Simulation summary

Ag₂Zn (space group P6̄2m, no. 189)
functional: DFT (r2SCAN)
bandwidth of hyperbolic dispersion: 0.00 eV
interband ε2 averaged over 800–2500 nm: 32

Mg₅Ga₂ (space group C2/c, no. 15)
functional: DFT (r2SCAN)
imaginary part of the dielectric constant due to interband transitions at 3 eV: 11
imaginary part of the dielectric constant due to interband transitions at 5 eV: 2.0

NaLi₃(NH₂)₄ (space group I4̄, no. 82)
functional: DFT (r2SCAN)
effective mass of electrons: 0.56 m₀

Nd₃RuO₇ (space group Amm2, no. 38)
functional: DFT (r2SCAN)
ruthenium electric field gradient (Vzz): 8.22 ×10²¹ V/m²
EFG asymmetry (Ru): 0.07
unsigned quadrupole coupling constant (QCC) of Ru: 91.4 MHz
highest nuclear quadrupole resonance frequency of ruthenium: 27.4 MHz

KLa₂TaO₆ (space group C2/m, no. 12)
functional: DFT (r2SCAN)
potassium electric field gradient (Vzz): 2.14 ×10²¹ V/m²
EFG asymmetry (K): 0.59
unsigned quadrupole coupling constant (QCC) of K: 3.11 MHz
highest nuclear quadrupole resonance frequency of potassium: 1.64 MHz
tantalum electric field gradient (Vzz): 22.4 ×10²¹ V/m²
EFG asymmetry (Ta): 0.06

Ba2RuAgN (space group P4/mmm)
functional: r2SCAN+rVV10
barium electric field gradient (Vzz): -21.4 ×10²¹ V/m²
EFG asymmetry (Ba): 0.10
unsigned quadrupole coupling constant (QCC) of Ba: 122 MHz
highest nuclear quadrupole resonance frequency of barium: 61.2 MHz
ruthenium electric field gradient (Vzz): -22.9 ×10²¹ V/m²
EFG asymmetry (Ru): 0.00

YMgRh2Si2 (space group P-3m1)
functional: DFT (r2SCAN)
σ_abs/V for a small spherical nanoparticle in water at λ = 400–700 nm: 21 μm²/μm³
σ_abs/V for a small spherical nanoparticle in water at λ = 700–1350 nm: 8.6 μm²/μm³

Hf₂ZrAl₂ (space group P4/mbm, no. 127)
functional: DFT (r2SCAN)
elastic constant C11: 214 GPa
elastic constant C12: 62.9 GPa
elastic constant C13: 86.3 GPa
elastic constant C33: 169 GPa
elastic constant C44: 106 GPa
elastic constant C66: 82.0 GPa

Rb₄Pd₃Br₁₀ (space group I4/mmm, no. 139)
functional: hybrid DFT (HSE06)
calculated band gap Eg: 0.64 eV

BaGa₄Ge₃ (space group P4/mmm, no. 123)
functional: DFT (r2SCAN)
imaginary part of the dielectric constant due to interband transitions at 0.5 eV: 46
imaginary part of the dielectric constant due to interband transitions at 0.75 eV: 33
imaginary part of the dielectric constant due to interband transitions at 1 eV: 36
imaginary part of the dielectric constant due to interband transitions at 1.25 eV: 34
imaginary part of the dielectric constant due to interband transitions at 1.5 eV: 28
imaginary part of the dielectric constant due to interband transitions at 2 eV: 18

FePt₅ (space group C2/m, no. 12)
functional: DFT (r2SCAN)
saturation magnetisation μ_0M_s: 0.67 T
spin polarization at EF: -21 %

La₃NpO₆Cl₃ (space group P6₃/m, no. 176)
functional: DFT (r2SCAN)
Np-projected spin moment magnitude from a calculation with spin-orbit coupling: 0.95 μ_B

HfTiBiP (space group P3̄m1, no. 164)
functional: DFT (r2SCAN)
ΔEf: -0.88 eV/atom

YMg₁₆Al₁₂ (space group I4̄3m, no. 217)
functional: DFT (r2SCAN)
color coordinate L*: 92
CIE a*: 0.00
CIELAB b*: 0.00
CIELAB chroma C*: 0.00

Sr4HfO6 (space group R-3c)
functional: DFT (r2SCAN)
calculated minimum direct band gap with spin-orbit coupling: 4.36 eV

Nd2Al3Ge4 (space group Cmce)
functional: DFT (r2SCAN)
Nd 5d partial density of states at the Fermi level per eV per Nd atom: 0.36
Al 3p partial density of states at the Fermi level per eV per Al atom: 0.11
Ge 4s partial density of states at the Fermi level per eV per Ge atom: 0.035
Ge 4p partial density of states at the Fermi level per eV per Ge atom: 0.14

C₁₉H₁₄Au₂Cl₂NP (space group P1̄, no. 2)
functional: r2SCAN+rVV10
nitrogen electric field gradient (Vzz): -1.70 ×10²¹ V/m²
EFG asymmetry (N): 0.87
unsigned quadrupole coupling constant (QCC) of N: 0.842 MHz
highest nuclear quadrupole resonance frequency of nitrogen: 0.815 MHz
phosphorus electric field gradient (Vzz): -5.66 ×10²¹ V/m²
EFG asymmetry (P): 0.33

Co₂Rh₃ (space group Immm, no. 71)
functional: r2SCAN with spin–orbit coupling
orbital moment μL of Co for spins parallel to the c axis: 0.091 μ_B
Co orbital moment for magnetization along the b axis: 0.083 μ_B

Zr₄Cu₃As₈ (space group P4̄m2, no. 115)
functional: DFT (r2SCAN)
elastic constant C11: 204 GPa
elastic constant C12: 84.5 GPa
elastic constant C13: 83.5 GPa
elastic constant C33: 153 GPa
elastic constant C44: 58.3 GPa
elastic constant C66: 70.2 GPa

Ta2CrMn (space group Fm-3m)
functional: DFT (r2SCAN)
unscreened Drude plasma energy: 5.49 eV
lowest plasmon energy: 22.90 eV
opaque-surface solar absorptance α_sol: 43 %
visible transmittance T_vis at a film thickness of 10 nm: 15 %
interband ε2 averaged over 800–2500 nm: 21

Sr₂Ni₃IrSn₄ (space group P4̄m2, no. 115)
functional: DFT (r2SCAN)
average atomic basin volume of strontium from Bader analysis: 18.5 Å^3
average atomic basin volume of nickel from Bader analysis: 17.7 Å^3
average atomic basin volume of iridium from Bader analysis: 25.7 Å^3
average atomic basin volume of tin from Bader analysis: 23.6 Å^3

KC₃O₄N₅ (space group P2₁/c, no. 14)
functional: r2SCAN shifted to the HSE06 gap
refractive index n for 589 nm light polarised at 29° to the c axis: 1.93
refractive index for 589 nm light polarised parallel to the b-axis: 2.17
refractive index at 589 nm for light polarized at 37° to a: 2.42

RbTlUCl6 (space group P-31c)
functional: r2SCAN+U
energy above the ground-state hull: 19 meV/atom
crystal density: 3.67 g cm⁻³

hexagonal ZnIn₂S₄ (space group P6₃mc, no. 186)
functional: r2SCAN+rVV10
barycentre of the filled part of the S 3p band referenced to the valence band edge Ev: -3.16 eV